Calculated properties

Formula, System, Functional, Remark, "EB(O 1s) − ⟨EB(O 1s, defect-free film)⟩ [eV]"
low-density non-crystalline InGaZnO4 (mass density 5.24 g/cm³), "O atom (neighbours Zn at 1.93 Å (which has 3 O), In at 2.11 Å (5 O), In at 2.14 Å (5 O); 3.42 Å from the defect) at an O vacancy (charge +2; the missing O was bonded to 2 Ga and 1 Zn; nearest metals Ga at 2.2 Å, Zn at 2.3 Å, Ga at 2.6 Å, Zn at 3.0 Å and Ga at 3.3 Å)", HSE06 ΔSCF on r²SCAN geometries, "not checked against measurements; a learned potential made the glass; the structure isn't a minimum in HSE06; includes a lasting rearrangement of the glass; without the cell's charged background, about 0.2 eV higher per unit of positive charge", -1.04